DFT results

GGA-PBEsol predicts that Ti substituting for Al at the Σ5 (210)[001] symmetric tilt grain boundary in RuAl with the CsCl structure (1.19 nm² per solute atom) (remark: not checked against measurements) has an impurity segregation energy at the most favourable site with respect to a substitutional lattice site in bulk RuAl (negative = exothermic) of -0.01 eV.